Calculated properties

Calculations on uranium-site tantalum (Ta_U) in USiS [P4/nmm] (sublattice concentration 1/8) with HSE yield a total spin magnetic moment of the cell of 14.97 μ_B and a largest on-site spin moment of 1.914 μ_B.
Calculations on oxygen-site hydrogen (H_O) (site 2 of 5) in coesite (silicon(IV) oxide) (sublattice concentration 1/16) with r²SCAN yield a total spin magnetic moment of the cell of 1 μ_B and a largest on-site spin moment of 0.105 μ_B.
With r2SCAN+rVV10, we obtain for tellurium-site bismuth (Bi_Te) in ordered Cd0.75Hg0.25Te [I-42m] (sublattice concentration 1/16) (remark: doubtful) a total spin magnetic moment of the cell of 0.333 μ_B and a largest on-site spin moment of 0.091 μ_B.
With GGA-PBEsol, we obtain for cobalt-site aluminum (Al_Co) in Sc3Co2Pd [P4/mmm] (sublattice concentration 1/8) (remark: doubtful) a total spin magnetic moment of the cell of 2.702 μ_B.
Calculations on Pt substituting for Ni in NiWO4 [P2/c] (1 in 4) with PBEsol+SOC (remark: doubtful: the moment doesn't fit the electron count, so bands are partly filled on this k-mesh) yield a total spin magnetic moment of the cell of 4.361 μ_B, a largest on-site spin moment of 1.359 μ_B and a maximum absolute m_orb over all atomic sites of 0.143 μ_B.
With r2SCAN+rVV10, we obtain for tellurium-site antimony (Sb_Te) (site 6 of 7) in ordered W0.5Mo0.5S0.25Te1.75 [P1] (sublattice concentration 1/14) (remark: doubtful: the moment doesn't fit the electron count, so bands are partly filled on this k-mesh) a total spin magnetic moment of the cell of 0.551 μ_B and a largest on-site spin moment of 0.118 μ_B.
Calculations on the neutral iron vacancy (V_Fe) in Ra2FeTaO6 [Fm-3m] (supercell size: 40 atoms) with r²SCAN (remark: not the ground state; doubtful: the moment doesn't fit the electron count, so bands are partly filled on this k-mesh) yield a total spin magnetic moment of the cell of 14.3 μ_B and a largest on-site spin moment of 3.823 μ_B.
Calculations on P substituting for Se (site 4 of 4) in Ga3Se2S [P3m1] (1 in 12) with r2SCAN+D3(BJ) (remark: doubtful) yield a total spin magnetic moment of the cell of 0.125 μ_B and a largest on-site spin moment of 0.039 μ_B.
With r2SCAN+rVV10, we obtain for copper-site chromium (Cr_Cu) (next to 4 Al and 4 Cu) in D03 Cu3Al (sublattice concentration 1/24) (remark: doubtful) a total spin magnetic moment of the cell of 3.496 μ_B.
With r²SCAN, we obtain for lead-site indium (In_Pb) (site 1 of 2) in LiScPb2O6 [R3] (7.14% In substitution) a total spin magnetic moment of the cell of 1 μ_B and a largest on-site spin moment of 0.161 μ_B.
With r²SCAN, we obtain for the neutral nickel vacancy (V_Ni) (site 3 of 3) in Mg2GdNi9 [R-3m] (supercell size: 36 atoms) (remark: doubtful) a total spin magnetic moment of the cell of 29.9 μ_B.
With r²SCAN, we obtain for Cu substituting for Ca in CaMnF6 [R-3] (1 in 4) (remark: doubtful) a total spin magnetic moment of the cell of 13 μ_B.
With HSE, we obtain for nitrogen-site oxygen (O_N) in Mn8N [Fm-3m] (sublattice concentration 1/4) a total spin magnetic moment of the cell of 114.7 μ_B and a largest on-site spin moment of 3.875 μ_B.
Calculations on manganese-site magnesium (Mg_Mn) (next to 6 Al and 6 Mn) in gamma2-Mn5Al8 [R3m] (sublattice concentration 1/10) with r2SCAN+rVV10 (remark: doubtful) yield a total spin magnetic moment of the cell of 26.15 μ_B.
With r²SCAN, we obtain for the neutral zinc vacancy (V_Zn) (site 2 of 2) in ordered Cd0.4Hg0.2Zn0.4S [Cm] (supercell size: 30 atoms) (remark: doubtful: the moment doesn't fit the electron count, so bands are partly filled on this k-mesh) a total spin magnetic moment of the cell of 1.107 μ_B and a largest on-site spin moment of 0.148 μ_B.
Calculations on oxygen-site sulfur (S_O) (site 2 of 2) in Ca3RuO6 [R-3] (sublattice concentration 1/24) with MS-PBEl yield a total spin magnetic moment of the cell of 8 μ_B and a largest on-site spin moment of 1.617 μ_B.
With rVV10, we obtain for sulfur-site iodine (I_S) (site 1 of 4) in selenium disulphide [P1] (6.25% I substitution) a total spin magnetic moment of the cell of 1 μ_B and a largest on-site spin moment of 0.301 μ_B.
Calculations on tin-site rhodium (Rh_Sn) in distrontium stannate [Cmce] (sublattice concentration 1/4) with r²SCAN yield a total spin magnetic moment of the cell of 1 μ_B and a largest on-site spin moment of 0.585 μ_B.
Calculations on copper-site germanium (Ge_Cu) in CuBS2 [I-42d] (sublattice concentration 1/8) with DD-RSH-CAM (remark: doubtful) yield a total spin magnetic moment of the cell of 0.500 μ_B and a largest on-site spin moment of 0.109 μ_B.
With r2SCAN+D3(BJ)-ATM, we obtain for fluorine-site oxygen (O_F) (next to 8 F, 1 La, 1 Na and 2 Sr) in NaSrLaF6 [P3] (16.7% O substitution) a total spin magnetic moment of the cell of 1 μ_B and a largest on-site spin moment of 0.910 μ_B.
With HSE, we obtain for Sb substituting for Se in Ba4SeTe3 [Cmmm] (1 in 4) a total spin magnetic moment of the cell of 1 μ_B and a largest on-site spin moment of 0.596 μ_B.
Calculations on the neutral titanium vacancy (V_Ti) in Li2TiN2 [P-3m1] (supercell size: 45 atoms) with GGA-PBEsol (remark: doubtful: the moment doesn't fit the electron count, so bands are partly filled on this k-mesh) yield a total spin magnetic moment of the cell of 0.781 μ_B and a largest on-site spin moment of 0.089 μ_B.
Calculations on oxygen-site phosphorus (P_O) in RbAgO2 [C2/c] (sublattice concentration 1/16) with r2SCAN+D4 yield a total spin magnetic moment of the cell of 1 μ_B and a largest on-site spin moment of 0.457 μ_B.
With r2SCAN+D3(BJ)-ATM, we obtain for bismuth-site titanium (Ti_Bi) in SrBi2O6 [P-31m] (sublattice concentration 1/6) a total spin magnetic moment of the cell of 1 μ_B and a largest on-site spin moment of 0.158 μ_B.